DFT results

r²SCAN+D3(BJ) run on Al3B5N5P3 (Cm), neutral B interstitial (B_i), simulation box of 32 atoms finished: maximum host-atom displacement Δr_max = 1.103 Å
r2SCAN meta-GGA run on CdMgTe10Zn8 (P1), neutral interstitial H atom (H_i), simulation box of 40 atoms finished: maximum host-atom displacement Δr_max = 0.069 Å
r2SCAN meta-GGA run on Ge11Sn (Pm), neutral interstitial O atom (O_i), simulation box of 24 atoms finished: maximum host-atom displacement Δr_max = 0.421 Å
GGA-PBEsol run on GdNi2O4 (I41/a), neutral O interstitial, 28-atom cell finished: maximum host-atom displacement Δr_max = 0.642 Å
r2SCAN meta-GGA run on MgV2O6 (magnesium metavanadate) (C2/m), neutral Mg interstitial (Mg_i), simulation box of 27 atoms finished: maximum host-atom displacement Δr_max = 0.444 Å
r2SCAN meta-GGA run on Ga6NP5 (C222), neutral P interstitial (P_i), simulation box of 24 atoms finished: maximum host-atom displacement Δr_max = 0.990 Å
HSE06 hybrid DFT run on As2BaO8Pt (C2/m), neutral interstitial Ar atom (Ar_i), simulation box of 36 atoms finished: maximum host-atom displacement Δr_max = 0.382 Å
r2SCAN meta-GGA run on Au2ORb4 (C2/m), neutral Au-site vacancy (VAu), simulation box of 35 atoms finished: maximum host-atom displacement Δr_max = 0.172 Å
r2SCAN meta-GGA run on Ba2LaTi2O7 (I4/mmm), neutral H interstitial, 24-atom cell finished: maximum host-atom displacement Δr_max = 0.258 Å
r2SCAN meta-GGA run on Al2Ga6NP7 (Pm), neutral interstitial H atom (H_i), simulation box of 32 atoms finished: maximum host-atom displacement Δr_max = 0.514 Å
r2SCAN meta-GGA run on RbNaPtF6 (P312), neutral F interstitial, 27-atom cell finished: maximum host-atom displacement Δr_max = 0.628 Å
r2SCAN meta-GGA run on Hf6N8Sc (Fm-3m), neutral interstitial O atom (O_i), simulation box of 30 atoms finished: maximum host-atom displacement Δr_max = 0.194 Å